| crystal | space group | case | method | remark | result |
|---|---|---|---|---|---|
| SnSiO4 | P2 | ε_biax = +1.2% in the (100) plane | GGA-PBEsol | - | hole mass (harmonic mean over directions) 4.827 m_e; energy relative to the unstrained cell 0.340 meV/atom; mean in-plane stress, positive in tension 0.613 GPa |
| Na2HgI4 | I-4 | ε_biax = -2% in the (001) plane | GGA-PBEsol | - | hole mass (harmonic mean over directions) 0.857 m_e; energy relative to the unstrained cell 0.791 meV/atom; mean in-plane stress, positive in tension -0.158 GPa |
| AgSbF2Br2 | Pmn21 | - | PBE+D3(BJ) | doubtful | hole mass (harmonic mean over directions) 1.352 m_e |
| Cd2Hg2S3Se | Pmm2 | - | MS2 | - | hole mass (harmonic mean over directions) 0.135 m_e |
| Cd4Se3Te | Cm | - | SCAN | - | hole mass (harmonic mean over directions) 0.208 m_e |
| Li6BiAs | P4/mmm | - | DFT-LDA | - | hole mass (harmonic mean over directions) 0.255 m_e; shear modulus (Hill average) 32.51 GPa; Young's modulus (Hill average) 76.46 GPa; elastic constant C11 99.01 GPa; elastic constant C12 -10.83 GPa |
| SnGeS2 | Pmn21 | +3% [001]/[010] shear strain | rev-vdW-DF2 | - | hole mass (harmonic mean over directions) 0.341 m_e; energy relative to the unstrained cell 1.528 meV/atom; shear stress 0.715 GPa |
| KCrP2O7 | C2 | on the lattice of KCrAs2O7 | GGA-PBEsol | doubtful | hole mass (harmonic mean over directions) 5.927 m_e |
| K4AgAuBi2 | C2/m | ε_biax = -1% in the (100) plane | LAK | - | hole mass (harmonic mean over directions) 1.288 m_e |
| GaBP2 | P3m1 | ε_biax = -1.6% in the (0001) plane | PBE+D3(BJ) | doubtful: the gap is so narrow that the bands may be inverted | hole mass (harmonic mean over directions) 0.325 m_e |
| ZrGeSi2O8 | P3 | - | GGA-PBE | doubtful | hole mass (harmonic mean over directions) 2.582 m_e |
| Bi2GaSbTe6 | - | atomically thin sheet, at the lattice parameters of Bi2InSbTe6 | MS2 | - | hole mass (harmonic mean over directions) 0.735 m_e |